Task: estimate the MACE-MPA-0+D3(BJ) (machine-learned potential) result for Cd₃Se₂Te [P3m1] (+3% biaxial strain in (0001), no Poisson relaxation).
Answer: ΔE vs. the undeformed cell 15.90 meV atom⁻¹ and average in-plane normal stress (+ tensile, − compressive) 2.573 GPa

Task: estimate the MACE-MPA-0 (machine-learned potential) result for B1 lead(II) sulfide (biaxially strained by +1.5% in the (001) plane).
Answer: ΔE vs. the undeformed cell 4.492 meV atom⁻¹ and average in-plane normal stress (+ tensile, − compressive) 1.685 GPa

Task: estimate the PET-MAD-S 1.6 (machine-learned potential) result for cubic zirconium oxysulfide (+0.75% uniaxial strain parallel to [111]).
Answer: ΔE vs. the undeformed cell 0.394 meV atom⁻¹ and uniaxial stress (tension positive) 1.124 GPa

Task: estimate the PBE result for YScTa₂O₈ [P2] (+1% uniaxial strain parallel to [010]).
Answer: ΔE vs. the undeformed cell 0.425 meV atom⁻¹ and uniaxial stress (tension positive) 1.108 GPa